Sn at the Σ9 symmetric tilt GB in fcc Ir with boundary plane (114) and tilt axis [1-10], substitutional at Ir site, 3.19 solute atoms/nm²
functional: PBEsol + SOC + Landauer transport
remark: the same calculation in r2SCAN missed its lab check on pure metals' clean boundaries; a lower structure may exist; may not be converged
solute contribution to the specific grain boundary resistance: 0.055 fΩ m²
specific resistance: 0.639 fΩ m²
mean electron reflection probability: 55.5 %
Landauer G/A: 0.8679 ×10¹⁵ S/m²

alpha-aluminum(III) oxide, zinc-hydrogen pair (Zn_Al–H_i), charge +1, spin 1/2, about C1 symmetry, nucleus: Al with 6 O at 1.82 to 1.98 Å, 1.89 Å from the atom with the most spin
functional: HSE06
remark: the isotropic part lacks core polarization
²⁷Al isotropic hyperfine coupling constant: -24.1 MHz
b(²⁷Al) = (A∥ − A_iso)/2: 0.98 MHz

Ni(CH2CHCH2)2 adsorbed on the C2H5-precovered (5.3 nm⁻²), Al/Ni-terminated NiAl(110) surface, supercell area of 0.94 nm²
functional: optB88-vdW//rev-vdW-DF2
remark: the same calculation in rev-vdW-DF2 missed its lab check on clean surfaces; the layer has a lower arrangement that the search missed; it binds differently on the clean surface
weakening of adsorption relative to the clean surface (positive if weaker): 0.43 eV

reaction H2* → 2 H* on Si-terminated IrSi(011) (axes b < a < c) precovered with 15.3 Si per nm², supercell area of 1.57 nm²
functional: harmonic transition-state theory on rev-vdW-DF2
remark: this method missed its lab check on clean surfaces' barriers; the layer is metastable
reactive sticking coefficient at 300 °C (log10): -6.4

H-terminated Si0.5Ge0.5(100)-(2×1) (one H per dimer atom), band of the rock of CH3 bonded to N (mixed with the antisymmetric deformation of CH3 bonded to N; the highest in wavenumber of 3 such; 3 modes per cell) at the reacting site after the step Si-H* + Hf(NMe2)4 → Si-Hf(NMe2)3* + HNMe2, 1.2 nm² surface cell
functional: rev-vdW-DF2
remark: not checked against measurements; one random arrangement of the alloy; the product may have lower forms
infrared intensity per cell for polarization perpendicular to the surface: 10 km/mol

shorted FeCAP made of (001)-oriented Pca21 ZrO2 and (111)-oriented, titanium-terminated TiN electrodes, 8 cation planes thick, rock-salt TiN strained to fit the film, abrupt single-domain model, polarization counted from cubic fluorite, with 1/2 O removed and 1/2 N added for each outermost cation at its top interface
functional: PBEsol on r2SCAN+rVV10 geometries
remark: not checked against measurements; a band edge is near the Fermi level in r2SCAN+rVV10, so carriers may spill into the film; electrons in the film probably pin an interface's barrier
shift in the average of the top and bottom electron barriers on switching the polarization from down to up: -0.07 eV

cubic zinc monoselenide, aluminum at the zinc position (AlZn), +1 charge state, 1 × 10²⁰ defects per cm³, excluding phonon scattering by free carriers
functional: PBEsol (partly with r2SCAN force constants) + T-matrix and Boltzmann transport
remark: the same calculation in r2SCAN missed its lab check on dopants that give free carriers; the defect's scattering is probably a little low
phonon thermal conductivity at 300 K with defect-induced force-constant changes but no mass difference: 17.1 W m-1 K-1

α-cristobalite SiO2(101) with a single-silanol density of 4.9 nm⁻², reaction O-H* + SiCl4 + NMe3 → O-SiCl3* + NMe3·HCl (first ligand exchange), cell area 1.63 nm²
functional: HSE06-D3(BJ)//r2SCAN+rVV10
remark: not checked against measurements
ΔE_coads, both molecules before reaction, negative if bound: -1.42 eV
E_rxn (non-interacting reactants to non-interacting products): -1.22 eV
reaction energy from separated reactants to separated products at the most favorable site found: -1.34 eV
E(adsorbed products before desorption) − E(separated reactants): -2.69 eV
energy of desorption of the volatile reaction product: 1.46 eV

HfF4(100) with one added HfF4 unit, reaction Hf(Me2amd)2* + 2 F* → HfF2(Me2amd)2(g) (Me2amd = N,N'-dimethylacetamidinate) at the added Hf atom (originally bonded to 6 F), 1.52 nm² cell
functional: r2SCAN+rVV10
remark: not checked against measurements
E_des of the etch product: 3.37 eV

amorphous gallium zinc oxide with an atomic Ga:Zn ratio of 1:1, Zn atom (with a share of the trapped electrons; neighbours O at 1.98, 1.98 and 2.28 Å; nearest metal Ga at 2.38 Å; 2.39 Å from the defect) at interstitial H (charge -1; as a hydroxyl; nearest metals Ga at 2.3 Å, Zn at 2.4 Å, Zn at 2.6 Å, Zn at 2.7 Å and Zn at 2.9 Å)
functional: r2SCAN ΔSCF
remark: not checked against measurements; a learned potential made the glass; metals trap two of the electrons; without the cell's charged background, about 0.2 eV higher per unit of positive charge
Zn 2p core-level binding energy shift relative to the Zn average in the defect-free film: -0.12 eV

the reaction NHN* → N2* + H* on Pt(111)
functional: optB88-vdW//rev-vdW-DF2
remark: not checked against measurements
ΔE of reaction with adsorbates at infinite separation: -0.96 eV

TaC (tantalum(IV) carbide) (Fm-3m), iron diffusing by the vacancy mechanism, Ta-site substitutional–vacancy pair, vacancy also on the Ta site
functional: PBEsol on r2SCAN geometries
Fe magnetic moment at the saddle point: 1.43 μ_B